First-principles data

Within HSE06 hybrid DFT, a neutral vacancy on the P sublattice (VP) (site 2 of 3) in In₇NP₆ (Imm2, No. 44) (28-atom host supercell, chemical potentials taken from the elemental phases) (remark: doubtful: it includes the strain energy of another functional's geometry) is found to have a formation energy E_f of 2.66 eV.
Within HSE06 hybrid DFT, a neutral vacancy on the N sublattice (VN) (next to 3 Al, 2 Sc and 1 Y) in yttrium scandium aluminum nitride (YScAl₂N₄) (C2/m, No. 12) (32-atom host supercell, chemical potentials taken from the elemental phases) (remark: doubtful: it includes the strain energy of another functional's geometry) is found to have a formation energy E_f of 4.08 eV.
Within GGA-PBEsol, a neutral W antisite on the Ge site (WGe) in tungsten ruthenium germanide (WRuGe₂) (Fm-3m, No. 225) (32-atom host supercell, chemical potentials taken from the elemental phases) is found to have a formation energy E_f of 0.07 eV.
Within HSE06 hybrid DFT, a neutral Ge-on-Si antisite (next to 2 Ge and 2 Sn) in SnGe4Si (P1) (24-atom cell, from the pure elements) (remark: doubtful: it includes the strain energy of another functional's geometry) is found to have a formation energy E_f of -0.09 eV.
Within r2SCAN meta-GGA, a neutral vacancy on the Ti sublattice (VTi) (site 1 of 3) in Mg-Ti-Ni compound MgTi₅Ni₆ (C2/m, No. 12) (24-atom host supercell, chemical potentials taken from the elemental phases) is found to have a formation energy E_f of 0.97 eV.
A neutral vacancy on the Ti sublattice (VTi) in Ti-Ta-Cr compound TiTaCr₄ (F-43m, No. 216) (24-atom host supercell, chemical potentials taken from the elemental phases) was studied in r2SCAN meta-GGA, where its formation energy E_f equals 5.33 eV.
Within rev-vdW-DF2, a neutral Zr vacancy in ZrTi3C2S2 (P3m1) (32-atom cell, from the pure elements) (remark: doubtful: it includes the strain energy of another functional's geometry) is found to have a formation energy E_f of 4.72 eV.
A neutral Au antisite on the Ag site (AuAg) (next to 7 Ag, 2 Au and 2 Sn) in Au-Ag-Sn compound Au₃Ag₇Sn (P3m1, No. 156) (33-atom host supercell, chemical potentials taken from the elemental phases) was studied in GGA-PBEsol, where its formation energy E_f equals -0.14 eV.
A neutral native vanadium interstitial in titanium vanadium molybdenum carbide (Ti₆VMoC₄) (R3m, No. 160) (24-atom host supercell, chemical potentials taken from the elemental phases) was studied in r2SCAN meta-GGA, where its formation energy E_f equals 4.05 eV.
Within N12, a neutral S-on-Rh antisite in RhBiS2 (R-3m) (28-atom cell, from the pure elements) (remark: doubtful: it includes the strain energy of another functional's geometry) is found to have a formation energy E_f of 3.23 eV.
Within optB88-vdW, a neutral Se antisite on the S site (SeS) (site 2 of 4) in ordered PtS₀.₈SeTe₀.₂ (P3m1, No. 156) (45-atom host supercell, chemical potentials taken from the elemental phases) (remark: doubtful: it includes the strain energy of another functional's geometry) is found to have a formation energy E_f of 0.29 eV.
A neutral vacancy on the vanadium sublattice (v_V) in Zr-V-Pt compound Zr₂V₃Pt (P6₃/mmc, No. 194) (36-atom host supercell, chemical potentials taken from the elemental phases) was studied in r²SCAN+SOC (remark: doubtful: it includes the strain energy of another functional's geometry), where its formation energy E_f equals 2.81 eV.
Within r2SCAN meta-GGA, a neutral vacancy on the Ag sublattice (VAg) in Ca-Pd-Ag compound Ca₂Pd₃Ag (P6₃/mmc, No. 194) (36-atom host supercell, chemical potentials taken from the elemental phases) is found to have a formation energy E_f of 1.05 eV.
A neutral vacancy on the Si sublattice (VSi) in CaFe₂SiP (I4mm, No. 107) (25-atom host supercell, chemical potentials taken from the elemental phases) was studied in DFT-LDA (remark: doubtful: it includes the strain energy of another functional's geometry), where its formation energy E_f equals 4.45 eV.
Within GGA-PBEsol, a neutral Se-on-Si antisite in ZrTiSi2Se2 (P4mm) (24-atom cell, from the pure elements) is found to have a formation energy E_f of 0.65 eV.
A neutral native P interstitial (Pᵢ) in indium gallium phosphide (In₂GaP₃) (P2₁, No. 4) (24-atom host supercell, chemical potentials taken from the elemental phases) was studied in GGA-PBEsol, where its formation energy E_f equals 2.89 eV.
Within HSE06 hybrid DFT, a neutral vacancy on the Ga sublattice (VGa) in ordered In₀.₅Ga₀.₅As (Pmc2₁, No. 26) (32-atom host supercell, chemical potentials taken from the elemental phases) (remark: doubtful: it includes the strain energy of another functional's geometry) is found to have a formation energy E_f of 4.19 eV.
A neutral Pt antisite on the Mg site (PtMg) in Mg-Pt-Pd compound Mg₂PtPd₃ (Cmmm, No. 65) (36-atom host supercell, chemical potentials taken from the elemental phases) was studied in GGA-PBEsol, where its formation energy E_f equals 1.19 eV.
The neutral He interstitial (Heᵢ) in lutetium bismuth oxide (LuBiO₄) (C2/c, No. 15) (24-atom host supercell, chemical potentials taken from the elemental phases) was studied in DFT-LDA (remark: doubtful: it includes the strain energy of another functional's geometry), where its formation energy E_f equals 0.59 eV.
Within PET-OMAD-S (machine-learned potential), a neutral vacancy on the C sublattice (VC) in Y₂Sc₂CSb₂ (I4/mmm, No. 139) (35-atom host supercell, chemical potentials taken from the elemental phases) is found to have a formation energy E_f of 1.84 eV.
Within PET-OMat-S (machine-learned potential), the neutral N interstitial (Nᵢ) in Sr₅Ge₂Si (I4/mcm, No. 140) (32-atom host supercell, chemical potentials taken from the elemental phases) is found to have a formation energy E_f of -0.90 eV.
Within GGA-PBEsol, a neutral Cd antisite on the Mg site (CdMg) in ordered Mg₀.₂₅Cd₀.₂₅Zn₀.₅O (P2/m, No. 10) (32-atom host supercell, chemical potentials taken from the elemental phases) is found to have a formation energy E_f of 3.32 eV.
Within GGA-PBEsol, a neutral Zn vacancy (next to 4 Rh and 8 Zn) in RhCu2Zn5 (C2/m) (32-atom cell, from the pure elements) is found to have a formation energy E_f of 0.97 eV.
A neutral vacancy on the Ni sublattice (VNi) in Co-Ni compound Co₃Ni (P6₃/mmc, No. 194) (Co-rich limit, 24-atom supercell) was studied in vdW-DF2 (remark: doubtful: it includes the strain energy of another functional's geometry), where its formation energy E_f equals 1.03 eV.